[HSE06 on r2SCAN geometries] amorphous InGaZnO₄ with a low mass density of 5.24 g cm⁻³, H atom (of a hydroxyl; nearest O at 0.977 and 1.99 Å; its O has Zn at 2.03 Å (which has 5 O), In at 2.14 Å (3 O)) at interstitial H (charge -1; as a hydroxyl; nearest metals Zn at 2.5 Å, Ga at 2.5 Å, In at 2.6 Å, In at 2.7 Å and Zn at 3.0 Å) (remark: such values missed their lab check, which had only other elements; a learned potential made the glass; metals trap two of the electrons, and in HSE06 such forms are almost never as stable as charge +1; includes a lasting rearrangement of the glass): ²H C_Q = 0.261 MHz, ηQ = 0.01